At the HSE06 level, V_O–2H complex near the interface of a-Al₂O₃ on a-InGaZnO₄ (in the amorphous Al₂O₃, 2.0 Å away from interface 1) (remark: one site in one model; shallow levels aren't counted; the passivant doesn't stay bonded at the defect; includes a wider rearrangement of the stack; its depth differs with its charge) shows a Fermi-level-independent charge state in the band gap of amorphous InGaZnO₄ of 4 e.
According to HISS, V_O + F near the interface of a-SiO₂ on a-InGaZnO₄ (in the amorphous SiO₂, 1.6 Å away from interface 1) (remark: one site in one model; shallow levels aren't counted; includes a wider rearrangement of the stack) has a Fermi-level-independent charge state in the band gap of amorphous InGaZnO₄ of 1 e.